DFT results

splitting of surface-bound CH3CH(CH3)CH3 into surface-bound CH3C(CH3)CH3 and one hydrogen adatom on the (001) face of beta-Mo2N terminated by molybdenum and nitrogen by optB88-vdW//rev-vdW-DF2 (remark: the same calculation in rev-vdW-DF2 missed its lab check) => E_TS − E_IS, with the adsorbed reactant as initial state 0.92 eV, transition-state energy referenced to the vapour-phase reactant 0.29 eV